Calculations on tetragonal ScTe (scandium monotelluride) in P4/nmm with HSE06 (remark: doubtful: it includes the strain energy of another functional's geometry) yield a formation energy of -1.28 eV per atom.

With r2SCAN+D4, we obtain for BaTlAs in P3m1 a formation energy of -0.85 eV per atom.

With rVV10, we obtain for monoclinic NbTi2Te5Se in Cm a formation energy of -0.60 eV per atom.

Calculations on monoclinic ordered Mg0.5Cd0.5S in Cm with PET-OMat-S (machine-learned potential) yield a formation energy of -1.03 eV per atom.

Calculations on orthorhombic Ir2PbGe in Pmc2_1 with r2SCAN yield a formation energy of 0.05 eV per atom.

With r2SCAN, we obtain for tetragonal Hg2OS in I-42d a formation energy of -0.20 eV per atom.

With PBEsol, we obtain for monoclinic ordered Cs1.5K0.5LiSb in Pm a formation energy of -0.47 eV per atom.

With SOGGA, we obtain for triclinic Co3NiPt4Se16 in P1 (remark: doubtful: it includes the strain energy of another functional's geometry) a formation energy of -0.37 eV per atom.